Simulation summary

GaAl<sub>2</sub>As<sub>3</sub> in No. 8; DFT-PBE; energy relative to the Cm order with 39% unlike pairs: 0.787 meV/atom
InGaSb2 in Cm; DFT-PBEsol (remark: doubtful: it includes the strain energy of another functional's geometry); energy relative to the Cm order with 39% unlike pairs: 7.671 meV/atom
CdHgTe<sub>2</sub> in No. 8; DFT-HSE06 (remark: doubtful: it includes the strain energy of another functional's geometry); energy relative to the Cm order with 39% unlike pairs: 0.806 meV/atom